DFT results

[HSE06] NbNiP (space group Pnma), r2SCAN structure, axes b < a < c: mean Fermi velocity = 5.38 ×10⁵ m/s